Relaxed structures from a DFT study of these cases:
- tricarbonyl(2,3-dimethylbutadiene)ruthenium adsorbed on Si(110), with one H on each top Si atom
- the reaction Si-H* + Ru(dmbd)(CO)3 → Si-Ru(CO)3(dmbd·H)* (Ru(dmbd)(CO)3 = tricarbonyl(2,3-dimethylbutadiene)ruthenium) on Si(110), with one H on each top Si atom
- the reaction Ru(dmbd)(CO)3 → Ru(dmbd)(CO)2* + CO (Ru(dmbd)(CO)3 = tricarbonyl(2,3-dimethylbutadiene)ruthenium) on Si(110), with one H on each top Si atom

They can include metastable forms and reference structures, such as a clean host or a free molecule. Learned potentials proposed many of the starting structures, and made any amorphous part.

A slab (C9H34O3RuSi60), relaxed in r2SCAN+rVV10 with the first 24 atoms held:
107
Lattice="11.531 0 0 0 10.8715 0 0 0 32.5" pbc="T T F"
H 0 0.874 6
H 3.844 0.874 6
H 7.687 0.874 6
H 1.922 3.203 6
H 5.766 3.203 6
H 9.609 3.203 6
H 0 6.31 6
H 3.844 6.31 6
H 7.687 6.31 6
H 1.922 8.639 6
H 5.766 8.639 6
H 9.609 8.639 6
Si 0 0 7.214
Si 3.844 0 7.214
Si 7.687 0 7.214
Si 1.922 4.077 7.214
Si 5.766 4.077 7.214
Si 9.609 4.077 7.214
Si 0 5.436 7.214
Si 3.844 5.436 7.214
Si 7.687 5.436 7.214
Si 1.922 9.513 7.214
Si 5.766 9.513 7.214
Si 9.609 9.513 7.214
Si 0 1.359 9.129
Si 3.844 1.36 9.128
Si 7.688 1.359 9.13
Si 1.921 2.718 9.129
Si 5.766 2.718 9.129
Si 9.61 2.718 9.129
Si 0 6.794 9.129
Si 3.844 6.794 9.129
Si 7.688 6.794 9.129
Si 1.922 8.153 9.127
Si 5.766 8.153 9.126
Si 9.609 8.154 9.129
Si 0 0.001 11.049
Si 3.844 0.002 11.048
Si 5.767 4.076 11.048
Si -0.001 5.434 11.049
Si 3.844 5.433 11.047
Si 7.69 5.434 11.047
Si 1.922 9.515 11.043
Si 5.766 9.515 11.041
Si 9.609 9.515 11.047
Si 7.688 0.003 11.051
Si 1.921 4.075 11.05
Si 9.61 4.073 11.052
Si 0.001 1.354 12.975
Si 3.845 1.358 12.971
Si 7.686 1.358 12.976
Si 1.922 2.716 12.972
Si 5.766 2.719 12.969
Si 9.61 2.717 12.977
Si 0 6.797 12.966
Si 3.847 6.794 12.964
Si 7.687 6.797 12.964
Si 1.925 8.151 12.958
Si 5.766 8.157 12.956
Si 9.608 8.157 12.967
Si 1.923 4.087 14.88
Si 5.765 4.087 14.879
Si 9.608 4.09 14.887
Si 0.001 5.431 14.877
Si 3.844 5.431 14.878
Si 7.685 5.432 14.875
Si 1.932 9.512 14.868
Si 5.765 9.508 14.874
Si 9.604 9.529 14.877
Si 0.009 10.854 14.888
Si 3.849 10.858 14.879
Si 7.679 10.863 14.889
H 0.026 0.859 16.096
H 3.846 0.855 16.096
H 7.678 0.863 16.104
H 1.921 3.218 16.097
H 5.766 3.214 16.093
H 9.608 3.22 16.102
H 0.012 6.311 16.088
H 3.845 6.305 16.092
H 7.676 6.313 16.084
H 1.952 8.621 16.068
H 5.756 8.605 16.06
H 9.581 8.644 16.082
H 11.341 8.428 17.567
H 9.682 7.161 17.694
O 10.004 1.401 18.307
H 0.78 9.652 18.397
C 0.316 8.67 18.5
O 6.457 9.535 18.499
H 1.123 7.944 18.639
H 8.369 6.583 18.726
C 9.436 6.804 18.693
C 9.653 0.49 18.91
H 9.97 5.861 18.851
C 7.462 9.669 19.036
C 10.932 8.643 19.687
C 9.805 7.774 19.774
Ru 9.11 9.876 19.979
H 0.359 10.303 20.66
C 11.129 9.542 20.791
H 8.059 7.357 20.958
C 8.996 7.903 20.955
C 8.451 10.854 21.483
H 11.04 9.181 21.809
H 9.465 7.977 21.929
O 8.083 0.529 22.42
